DFT results

[HISS] intermetallic ScAu8Ga2 in C2/m, (001) face, d_slab = 13.0 Å: mean density of states in a window of roughly ±0.2 eV centred on EF = 0.262 states/eV per atom
[GGA-PBEsol] intermetallic Mg3RhPd2Ga3 in P-62m: mean density of states in a window of roughly ±0.4 eV centred on EF = 0.416 states/eV per atom
[r²SCAN] intermetallic PtAuAg2 in P-6m2, (11-20) face, d_slab = 7.0 Å: average nearest-neighbor distance ⟨dNN⟩ = 2.731 Å, vertical distance between the film's topmost and bottommost nuclei = 5.739 Å, minimum distance between any two atoms = 2.550 Å
[BEEF-vdW] AuSr4N2I in R-3m, neutral Vac_Sr defect (site 2 of 2), supercell of 32 atoms: calculated maximum bandgap in the neighbourhood of the Fermi energy = 0.594 eV, calculated E_gap (HOMO-LUMO) = 0.052 eV